Calculated properties

According to HISS, K2ThCu2S4 [#12] (at a pressure of 6 GPa) has a lowest optical phonon at the zone centre (negative if imaginary) of 84.48 cm⁻¹. At the r²SCAN level, TiNbGa2 [#123] shows a density of 7.349 g/cm³, a mean distance to the nearest neighbour of 2.805 Å, a lattice constant a of 3.966 Å, a lattice constant c of 4.025 Å and a mean distance from the Ga site to its 12 nearest neighbours of 2.818 Å.